Simulation summary

* rhombohedral SrGeBr in R-3m, No. 166: DFT-PBEsol (remark: doubtful: it relaxed to a cell whose proportions differ from the given one's by over 8%; without LO-TO splitting) highest phonon wavenumber at q = 0 (without LO–TO splitting) 210 1/cm